DFT results

OsAu2Be3 [P4/mmm] by r²SCAN -> volume per atom 12.1 A^3/atom
ScCrC2 [P6_3/mmc] by GGA-PBE -> formation enthalpy -0.35 eV/atom
Na5Mn6P6 [Cmm2] by r²SCAN -> formation enthalpy -0.66 eV/atom
Ta3C2N [P6_3/mmc], compare: mixture by PBE against the same mixture -> PBE energy relative to the mixture of competing phases 17 meV/atom
TiNiAs [Pnma] by GGA-PBE -> B0 164 GPa
KFeSe2 [C2/c] by GGA-PBE -> maximum on-site magnetic moment 2.85 Bohr magnetons, saturation magnetic polarisation Js 0.00 T, energy by which FM order is favored over the best competing order -350 meV per magnetic atom; vs expt.: ordered moment 3 μB (for Fe, moment perpendicular to chain)
Li7AlO2(PO4)2 [P21] by r²SCAN -> net spin moment 0.00 μB per atom
Pa2VRe3 [P6_3/mmc] by r²SCAN -> volumetric mass density 16.33 g cm⁻³, E_compound − E_competing phases 80 meV/atom, cohesive energy (E_coh) 6.84 eV/atom, DOS at the Fermi level 1.36 per eV per atom